We ran PBEsol on the (11-20) facet of ordered Ga0.5Al0.5As0.5Sb0.5 (R3m) (4.2-Å-thick slab) and found that its ionization potential is 5.19 eV.
We ran PW91 on Co4AlFe3 (Im-3m) and found that its net magnetic moment μ is 1.76 μ_B/atom.